Simulation summary

We ran HSE on orthorhombic V3CAs (Cmcm, orthorhombic) (r²SCAN geometry, a < c < b setting) and found that its G/A (ballistic) across (001) is 0.592 ×10¹⁵ S/m², its G/A (ballistic) across (100) is 0.594 ×10¹⁵ S/m², its G/A (ballistic) across (010) is 0.452 ×10¹⁵ S/m², its G/A (ballistic) across (110) is 0.582 ×10¹⁵ S/m², its G/A (ballistic) across (101) is 0.621 ×10¹⁵ S/m² and its G/A (ballistic) across (011) is 0.581 ×10¹⁵ S/m². We ran HSE06-D3(BJ)//r2SCAN+rVV10 on the etch step (*Si)2(*SiH)GeF + HF(g) → (*Si)(*SiH)GeF2 + *SiH (HF breaking the Ge-Si back bond) on Si0.5Ge0.5(100)-2×1 capped with one H per dimer atom (starting geometry around one Ge atom: Ge-F bond of 1.76 Å, Ge-Si bonds of 2.40, 2.41 and 2.45 Å, in a cell of 1.22 nm²) (remark: not checked against measurements; one random arrangement of the alloy) and found that its E_ads of the reactant prior to reaction (more negative = stronger binding) is -0.49 eV and its energy of the product relative to the separated reactants is 0.08 eV. We ran HSE06 on r2SCAN+rVV10 geometries on Sc-doped rocksalt GaN with 33.3% of the cation sites substituted (0 GPa, Ga32Sc16N48 quasirandom supercell, single configuration) (remark: not checked against measurements) and found that its valence band top measured from that of the wurtzite phase, using anion alignment is 0.77 eV and its E_CBM − E_CBM(wurtzite), aligned at the anions is 0.28 eV. When a full inhibitor layer of 1,3-diisopropylimidazol-2-ylidene (bound by IiPr → IiPr*) on bare Cu(111) (1.48 nm² cell, 1.3 molecules per nm²) is calculated with optB88-vdW//r2SCAN+rVV10 (remark: r2SCAN+rVV10 missed its lab check on layers' densities and losses), the average reaction energy per molecule is -2.09 eV and the reaction energy for re-adsorption of the most weakly bound molecule is -2.07 eV. When the 2D heterojunction of monolayer WSe2 and polar α-In2Se3-structured monolayer Ga2Se3 (2×2 on √3×√3 R30°, polar layer lattice-matched by strain and polarized away from WSe2, contact on its octahedral side) is calculated with rev-vdW-DF2 (remark: not checked against measurements), the VBM relative to the vacuum level above is -5.333 eV and the CBM energy referenced to the top-surface vacuum level is -5.042 eV. When the reaction H2O* + O* → 2 OH* on Mo/N-terminated β-Mo2N(001) is calculated with optB88-vdW//rev-vdW-DF2 (remark: the same calculation in rev-vdW-DF2 missed its lab check; no saddle, as the path falls straight to the products; the top lies below the separated reactants or products), the maximum energy along the proposed reaction path, relative to the separately adsorbed reactants is -0.32 eV. We ran HSE06-D3(BJ)//r2SCAN+rVV10 on the reaction Zn(N2H4)2* + 2 Cl* → Zn vacancy + ZnCl2(N2H4)2(g) at a top Zn atom (originally bonded to 4 Cl) on δ-ZnCl2(100) surface (1.82 nm² surface cell) (remark: not checked against measurements) and found that its energy change on desorption of the etch product is 2.72 eV. We ran GGA-PBEsol on Ge on Ir's site at the 1/2⟨110⟩ edge dislocation in Ir (Fm-3m) (Burgers vector 1/2⟨110⟩, line along ⟨112⟩, glide plane (111), one defect per 9.4 Å of line) and found that its shortest bond length of Ge at the dislocation core is 2.47 angstrom, its Löwdin atomic charge of Ge at the dislocation core is -0.37 e, its distance of the lowest-energy site from the dislocation core centre is 3.4 angstrom and its excess Voronoi volume of its most stable site in the clean dislocation core is 8.3 %. When AlClI adsorbed on the (110) facet of Al3Ti with Al as the terminating layer is calculated with optB88-vdW//rev-vdW-DF2 (remark: the same calculation in rev-vdW-DF2 missed its lab check), the formation energy referenced to solid Al and gas-phase HCl, HI and H2 is -3.67 eV. When the cleavage of the Si-N bond in Si(NH2)2(OH)-NHSiH3 (Si3N4 cluster model) by aqueous F⁻ in the presence of NH4⁺ (explicit solvation by 3 extra waters, 1 molar etchant in preassociated form, associative channel) is calculated with r2SCAN-D4/SMD//B3LYP-D4 (remark: this method missed its lab check; in ωB97M-V/SMD it lies below a neighboring minimum, so is no barrier from that side), the relative Gibbs energy of TS2 (hydrogen transfer, 25 °C, separated reactants as zero) is 13.2 kJ/mol and the free energy of the third activated complex (H transfer) relative to the sum of the individual reactant free energies at 25 °C is -14.6 kJ/mol. We ran RPBE//r2SCAN+rVV10 on the reaction Hf(NEtMe)4 → C12H31HfN4* + H* (by C-H scission, with further changes of bonds; Hf(NEtMe)4 = tetrakis(ethylmethylamido)hafnium) on bare C54-TiSi2(001) (1.57 nm² cell) (remark: not checked against measurements; other bonds change too; the slab has a lower form) and found that its E(adsorbed products) − E(separated reactants) is 0.99 eV. We ran GGA-PBEsol on tetragonal (P42/nmc) ZrO2 with Y on 12.5% of the cation sites and Nb on 12.5% of the cation sites (stress-free, one quasi-random Zr24Y4Nb4O64 cell) (remark: not checked against measurements) and found that its minimum pseudocubic lattice parameter is 5.095 angstrom, its intermediate pseudo-cubic cell parameter is 5.113 angstrom and its long-axis lattice parameter of the pseudocubic cell is 5.175 angstrom. When Hf0.5Zr0.5O2 with the monoclinic P21/c structure, La acceptors on 6.25% of the cation sublattice, O-site vacancies (1.56%) providing charge compensation (0 GPa, Hf15Zr15La2O63 quasirandom supercell, single configuration) is calculated with HSE (remark: not checked against measurements), the ε∞ (mean) is 4.36. When the 96 O atoms in low-density non-crystalline InGaZnO4 (mass density 5.24 g/cm³) (non-defective cell, melt-quench realization 2) is calculated with r2SCAN with semicore states (remark: such values missed their lab check; a learned potential made the glass), the absolute oxygen-17 quadrupolar coupling C_Q averaged over all oxygen atoms is 3.86 MHz, the mean abs(C_Q) of ¹⁷O (55 sites, O–metal CN = 3) is 4.69 MHz and the mean abs(C_Q) of ¹⁷O (41 sites, O–metal CN = 4) is 2.74 MHz. We ran transition-state theory on r2SCAN+rVV10 on the reaction O-H* + RuCpEt(CO)2 → O-Ru(C5H5)(CO)2* + C2H6 (RuCpEt(CO)2 = dicarbonyl(cyclopentadienyl)(ethyl)ruthenium) on a-HfO2 with an OH site density of 6.7 sites/nm² (1.19 nm² surface unit cell, gas-phase pressure of 10 Pa) (remark: this method missed its lab check on sticking probabilities; one patch of a glass that a learned potential made; with estimated vibrations) and found that its log10(r_net / s⁻¹) per site at 150 °C, competing reactions neglected is -9.9, its log10(r_net / s⁻¹) per site at 250 °C, competing reactions neglected is -8.4, its log10(r_net / s⁻¹) per site at 350 °C, competing reactions neglected is -7.3 and its log10(r_net / s⁻¹) per site at 450 °C, competing reactions neglected is -6.5. We ran TASK on interstitial H near the a-SiO2/a-InGaZnO4 interface (4.1 Å from interface 2 in a-SiO2, bonded to 1 O for q = +1 and to 1 Si for q = -1) (remark: one site in one model; not converged with the cell's size; the same calculation in HSE06 missed its lab check) and found that its effective correlation energy U (negative for negative-U behavior), charge state 0 is -2.00 eV. When the gas-phase dissociative electron attachment e⁻ + Zr(OEt)2 → Zr(OEt)⁻ + OEt is calculated with r2SCAN-D4//ωB97X-D3(BJ) (remark: not checked against measurements; a ground state's spin is unsure; a structure keeps a stray imaginary mode), the thermodynamic threshold energy at 0 K is 4.34 eV. When atomic N adsorbed on Si-terminated CoSi2(111) is calculated with rev-vdW-DF2 (remark: the surface itself rearranges), the net QTAIM charge on the adsorbate is -1.86 e, the work function shift on adsorption at 1 adsorbate per 1.12 nm² is -0.18 eV and the highest harmonic wavenumber of the adsorbate is 765 cm-1. When the 8-formula-unit anatase TiO2 cell containing 2 Nd_Ti and 1 oxygen vacancy (V_O) (most favorable arrangement found, P1 symmetry, no external stress, a ≤ b in the ideal anatase frame) is calculated with r2SCAN+rVV10 (remark: this method missed its lab check; the anatase cell is probably only metastable; the anatase cell is partly reconstructed), the soft phonon frequency for polarization along a is 220 cm-1, the soft-mode frequency along the b axis is 63 cm-1, the soft-mode wavenumber along c is 587 cm-1, the Δε_soft/ε_ion along a is 0.14, the relative contribution of the soft mode to the lattice dielectric constant along b is 0.11 and the ratio of the soft-mode dielectric strength to the ionic permittivity along c is 0.14. We ran GGA-PBEsol on (Zn, Hf)-codoped w-AlN with Zn on 16.7% and Hf on 16.7% of cation sites ((0001) thin film under 0% biaxial strain, one quasirandom Al32Zn8Hf8N48 supercell, monodomain state) (remark: not checked against measurements) and found that its elastic stiffness C11 is 301 GPa, its elastic stiffness C12 is 139 GPa, its elastic stiffness C13 is 122 GPa, its elastic stiffness C33 is 243 GPa and its elastic stiffness C44 is 87 GPa. We ran rev-vdW-DF2 on the reaction HCl* + O* → OH* + Cl* on Al-terminated θ-CuAl2(001) (remark: this method missed its lab check; no saddle, as the path falls straight to the products; the top lies below the separated reactants or products) and found that its maximum energy along the proposed reaction path, relative to the separately adsorbed reactants is -0.10 eV. When the adsorbed product of the step N-Hf(NEtMe)3* + NH3 → N-Hf(NH2)(NEtMe)2* + HNEtMe (earlier: Hf(NEtMe)4 binds at N-H and loses NEtMe as HNEtMe) on β-Si3N4(0001) surface with 6.0 NH2 and 6.0 NH groups per nm² (adsorption density 0.67 nm⁻²) is calculated with r2SCAN on r2SCAN+rVV10 geometries (remark: the product may have lower forms), the ΔE_vac relative to the adsorbate-free surface is 0.57 eV. We ran transition-state theory on r2SCAN+rVV10 on the reaction O-H* + HfCl4 → O-HfCl3* + HCl at a full inhibitor layer of bis(dimethylamino)dimethylsilane (bound by SiMe2(NMe2)2 + H* → SiC4H12N* + C2H7N; 1.8 per nm²), less one molecule per cell, on amorphous Al2O3 with 7.2 OH per nm² (1.11 nm² cell, gas at 10 Pa) (remark: not checked against measurements; one patch of a glass that a learned potential made; the slab has a lower form; with estimated vibrations) and found that its 250 °C desorption rate constant of the gaseous product, as log10(k/s⁻¹) is 12.6 and its base-10 logarithm of the reactive sticking coefficient, 250 °C is 0.0. When the F⁻ + GeF⁺ ion-pair channel of gas-phase GeF2 under electron impact is calculated with ωB97M-V//ωB97X-D3(BJ) (remark: not checked against measurements), the thermodynamic threshold energy at 0 K is 9.73 eV. When Si-Si scission by OH⁻(aq) (Si model cluster: Si(SiH3)(OH)F-SiH3) (1 M etchant, 3 more waters treated explicitly, associative channel) is calculated with r2SCAN-D4/SMD//B3LYP-D4 (remark: this method missed its lab check), the ΔG of the product complex vs. separated reactants (25 °C) is -133.9 kJ/mol. When the reaction Si-CH3 + CH3OH → Si-OCH3 + CH4 of one molecule with one Si-CH3 bond in methyl-terminated OSG (SiCOH) with Me/Si ≈ 0.67 (Si27C18O45H54 cell) (at one 1.84 Å bond picked for a low transition state and for a low product, with the attacked Si bonded to 3 O and 1 C, and the leaving C to 3 H and 1 Si at angles of 109°, 112° and 112° to the bond) is calculated with rev-vdW-DF2 on r2SCAN+rVV10 geometries (remark: the same calculation in r2SCAN+rVV10 missed its lab check on reaction energies; the glass is a bond-switching model), the ΔEr (free gas + empty glass → reacted glass + free gaseous byproduct, < 0 if favorable) is -1.35 eV. When a Si dopant on a Ga site next to an interstitial H atom (Si_Ga–H_i) in 3C-GaP (minimum-energy configuration at every charge state) is calculated with r²SCAN (remark: the pair may not be bound; not checked against measurements), the defect relaxation volume in charge state +2 at EF = E_VBM is 10.1 Å3, the ΔV_rel (q = +2, EF = EC) is 4.0 Å3, the minimum dE_f/dε over defect orientations for biaxial tensile strain in the (001) plane, q = +2, EF at the VBM is -81 meV/%, the maximum dE_f/dε over defect orientations for biaxial tensile strain in the (001) plane, q = +2, EF at the VBM is -55 meV/%, the rate of change of the formation energy with uniaxial-stress tensile strain along [110], q = +2, Fermi energy at the valence band edge, lowest value over orientations is -63 meV/% and the max ∂E_form/∂ε for [110] uniaxial stress, tension positive, maximum taken over orientations, charge state q = +2, εF = VBM is -15 meV/%. When C on Si's site next to interstitial C in 4H-SiC (P63mc) (4H polytype, charge +1, Cs symmetry, local vibrational mode: the 5th highest of 7, mostly of atoms other than the defect's C and C, in a phonon gap) is calculated with r²SCAN (remark: its lab check passed, but had no case like this), the vibrational frequency in the harmonic approximation is 720 cm-1. We ran LAK on r2SCAN geometries on an O atom (bonded to 1 In and 2 Zn; 3.56 Å from the defect) at an O vacancy (charge 0; the missing O was bonded to 2 In and 1 Ga; nearest metals Ga at 1.5 Å, In at 1.8 Å, Zn at 3.2 Å, In at 3.3 Å and Zn at 3.4 Å) in amorphous In-Ga-Zn oxide (In:Ga:Zn = 5:1:6) (remark: such values missed their lab check; a learned potential made the glass; includes a lasting rearrangement of the glass) and found that its ¹⁷O quadrupolar coupling constant C_Q is 3.72 MHz. We ran transition-state theory on CCSD(T)//PBE0-D3(BJ) on the gas-phase reaction Ga(tBu)Cl2 → GaHCl2 + Me2C=CH2 (remark: not checked against measurements) and found that its common logarithm of the unimolecular rate coefficient in the high-pressure limit (s⁻¹), 200 °C is -9.5, its common logarithm of the unimolecular rate coefficient in the high-pressure limit (s⁻¹), 300 °C is -5.6 and its common logarithm of the unimolecular rate coefficient in the high-pressure limit (s⁻¹), 400 °C is -2.9. We ran HSE06 ΔSCF on r2SCAN+rVV10 geometries on a surface Ga atom (bonded to 3 Sb; 0.8 Å below the surface's top heavy atom; one of 6 alike) of bare (110) face of GaSb (remark: its calibration, in a metal, may not carry over; less sure, as electrons probably drifted into a level that the hole pulls down) and found that its binding energy Eb of the gallium 2p3/2 level with respect to the vacuum level on a scale anchored to one measured peak is 1121.86 eV. When the aqueous cleavage of the Si-O bond of Si(CH2Cl)(OH)2-OSiH3 (a cluster model of a low-k film or a silane's monolayer) by water (helped by H3PO4) (1 M etchant, 3 more waters treated explicitly, associative channel) is calculated with ωB97M-V/C-PCM//B3LYP-D4 (remark: this method missed its lab check), the complexation free energy at 25 °C (reactant complex minus separated reactants) is 14.6 kJ/mol, the Gibbs free energy of the intermediate (adduct) relative to the separated reactants at 25 °C is 95.0 kJ/mol and the ΔG of the product complex vs. separated reactants (25 °C) is 33.0 kJ/mol.